First-principles data

We ran r2SCAN+rVV10 on CaY₂O₂ (calcium yttrium oxide) (I4/mmm, tetragonal) and found that its plasma energy (minimum over polarisation directions) is 0.85 eV, its intermediate-to-maximum principal plasma frequency ratio is 1, its planar-surface α_s is 48 %, its daylight transmittance at a film thickness of 10 nm is 75 %, its −ε_1/ε_2 at 1550 nm is 1.78 and its reflectivity R(λ = 1550 nm) is 78 %.